According to PET-OMat-S (machine-learned potential), substitutional Fe on the Ru site (Fe_Ru) in hexagonal IrRu₃ [P6₃/mmc, hexagonal] (substituted fraction x = 1/18) has a substitution energy of 0.1 eV.
According to DFT-r2SCAN, a neutral Pd monovacancy (V_Pd) (site 3 of 3) in tetragonal Pd₄Ca₂Ge₃Si [P4̄m2, tetragonal] (30-site supercell) has an average outward relaxation of the first-neighbor shell around the defect of -0.264 Å and a largest displacement of a host atom of 0.583 Å.
According to SOGGA, substitutional Sb on the S site (Sb_S) (site 5 of 10) in triclinic Mo₂NbTa₂S₁₀ [P1, triclinic] (substituted fraction x = 1/20) has a mean density of states in a window of roughly ±0.4 eV centred on EF of 0.424 states/eV per atom.
At the HISS level, a neutral Ir self-interstitial (Irᵢ) in monoclinic Ir₂Ca₃Si₄ [C2/m, monoclinic] (27-site supercell) shows a mean density of states in a window of roughly ±0.4 eV centred on EF of 0.263 states/eV per atom.